{"formula": "InScY2S6", "sg": "R3, rhombohedral", "xc": "DFT (r2SCAN)", "elastic constant C11 [GPa]": 120, "elastic constant C12 [GPa]": 69.5, "elastic constant C13 [GPa]": 55.7, "elastic constant C33 [GPa]": 103, "elastic constant C44 [GPa]": 27.6, "elastic constant C14 [GPa]": 0.6}
{"formula": "Na2ZnSiO4", "sg": "Pna21", "xc": "DFT (r2SCAN)", "elastic constant C44 [GPa]": 54.2, "elastic constant C55 [GPa]": 51.1, "elastic constant C66 [GPa]": 20.8}
{"formula": "tetragonal LiNH2", "xc": "DFT (r2SCAN)", "elastic constant C11 [GPa]": 50.1, "elastic constant C12 [GPa]": 14.1, "elastic constant C13 [GPa]": 19.8, "elastic constant C33 [GPa]": 50.7, "elastic constant C44 [GPa]": 14.6, "elastic constant C66 [GPa]": 22.1}
{"formula": "LaYO2CN2", "sg": "P3m1, trigonal", "xc": "DFT (r2SCAN)", "elastic constant C11 [GPa]": 166, "elastic constant C12 [GPa]": 86.6, "elastic constant C13 [GPa]": 83.2, "elastic constant C33 [GPa]": 207, "elastic constant C44 [GPa]": 6.3, "elastic constant C14 [GPa]": -3.4}